ZrSi in I41/amd by r2SCAN => net magnetic moment μ 0.00 μ_B/atom
Nd2SiO5 in C2/c, (11-1) surface by r2SCAN => specific surface energy 1.11 J/m2
K2CaSiO4 in Pca21 by HSE06 => calculated bandgap 5.33 eV
vanadium chromium carbide V₃CrC₄ in Pm3̄m, no. 221 by r2SCAN => ρ 5.88 g/cm³, decomposition energy ΔEd (compound minus competing phases) 76 meV per atom, E_coh per atom 6.36 eV/atom, D(EF) 0.39 per eV per atom
Ni2AuSn4 in R-3m, (0001) surface by RPBE => RPBE ΔE_ads(*C) 3.72 eV
Sr2Ag5Zn5 in Pmmm by r2SCAN => net magnetic moment μ 0.00 μ_B/atom
potassium sodium bismuth telluride K₃Na₃Bi₇Te₁₄ in R3̄, no. 148, (101̄4)-oriented surface by r2SCAN+rVV10 => specific surface energy 0.40 J/m2
Rh₂CuGa₄ intermetallic in R3m, no. 160 by r2SCAN => mean atomic volume 14.7 Å^3/atom
V₂RuPd intermetallic in P4/nmm, no. 129 by r2SCAN, from the elastic constants => compressional wave speed in the polycrystal 5.79 km s⁻¹, polycrystalline shear wave velocity vs 2.93 km s⁻¹, θD from the elastic constants Cij 404 K
BaCaCuGaO₃Se in P4/nmm, no. 129, (001)-oriented surface by r2SCAN+rVV10 => IE (semilocal DFT) 1.48 eV, semilocal EA 0.35 eV
NaHf7Si7Te7 in C2/c by r2SCAN => mean atomic volume 24.9 Å^3/atom
Rb2CaSnO4 in Pnnm by G0W0 from r2SCAN => calculated Eg (G0W0) 4.69 eV
cinnabar-type mercuric selenide by r2SCAN => ρ 8.32 g/cm³, decomposition energy ΔEd (compound minus competing phases) -156 meV per atom, E_coh per atom 1.75 eV/atom; vs experimental value: HgSe (F-43m): cohesive energy = 1.78 eV per atom (heats of formation); HgSe (cubic, F-43m): density = 8.26 g/cm³
(NH₄)₂Cd(NH₃)₂(C₂O₄)Cl₂ in P1̄, no. 2 by derived from HSE06, and from the study of self-trapping (r2SCAN+rVV10, with the carrier's self-interaction removed) => calculated Eg − STH level depth 1.57 eV
Ag2Au4Ga3Al3O12 in P2/m by r2SCAN (remark: no self-trapped carrier was found) => stabilization energy due to electron self-trapping 0.00 eV
zirconium niobium nitride ZrNb₂N₃ in P6₃/mmc, no. 194 by r2SCAN => shear modulus μ 151 GPa, E-modulus 388 GPa
Li₃SiTe₃ in P3̄1m, no. 162 by DD-r2SCANH with spin-orbit coupling => Eg^dir − Eg (DD-r2SCANH) 0.04 eV
Be₄Sb₅I in I4̄, no. 82 by r2SCAN+rVV10 => donor level depth EC − ED (hydrogenic model) 94.5 meV, effective donor Bohr radius aD 6.3 angstrom, ε_static (point-charge screening) 12.2
lithium copper nitride LiCu₃N in Pm3̄m, no. 221 by r2SCAN => ρ 6.12 g/cm³, decomposition energy ΔEd (compound minus competing phases) 289 meV per atom, E_coh per atom 3.48 eV/atom, D(EF) 0.28 per eV per atom
Fe₇Pt intermetallic in Im3̄m, no. 229 by r2SCAN => max. atomic moment 2.95 μB, magnetic polarization J 2.34 T, Fermi-level spin polarization magnitude 23 %, energy advantage of parallel spin alignment over the best alternative arrangement 187 meV per magnetic atom
SbAs₃S₄F₆ in Pbcm, no. 57 by r2SCAN+rVV10 => net magnetic moment μ 0.00 μ_B/atom
MoO(OH) in Pnma, no. 62 by r2SCAN+U => max. atomic moment 1.73 μB, magnetic polarization J 0.00 T, energy advantage of parallel spin alignment over the best alternative arrangement -32 meV per magnetic atom
hafnium in Imm2, no. 44 by r2SCAN => net magnetic moment μ 0.00 μ_B/atom
lithium aluminum carbide LiAlC in F4̄3m, no. 216, (331)-oriented surface by r2SCAN+rVV10 (remark: may be polar) => specific surface energy 1.87 J/m2
lutetium nickel arsenide LuNiAs in F4̄3m, no. 216 by r2SCAN => formation energy per atom -1.00 eV/atom
Ra3Mo2O9 in R-3m by r2SCAN+U => incompressibility 94 GPa
molybdenum(VI) oxide in P2₁2₁2, no. 18 by r2SCAN => decomposition energy ΔEd (compound minus competing phases) 6 meV per atom
Sc₃Hf₃Hg₂PbB₈N in P3m1, no. 156 by r2SCAN => mean atomic volume 13.2 Å^3/atom
MoSi₇Se₈S₈ in P1, no. 1 by r2SCAN+rVV10 => formation energy per atom -0.56 eV/atom
NaGdCd₁₀O₈S₄ in P1, no. 1 by HSE06 => calculated lowest direct bandgap 1.60 eV
ScWO4 in Cmmm by r2SCAN+U => shear modulus μ 102 GPa, E-modulus 264 GPa
Rb₄NaVWO₄F₈ in Cm, no. 8, (111)-oriented surface by r2SCAN+rVV10 => specific surface energy 0.44 J/m2